MS2 gives rhombohedral SrLaPSe (R3m, #160) (biaxial ε∥ = -0.8%, (0001) plane) a calculated band-gap energy of 1.21 eV.

hybrid DFT (HSE06) gives tetragonal PbZn4SeTe4 (I4/mmm, #139) a N(E) within ~0.2 eV of EF of 0.311 states/eV per atom.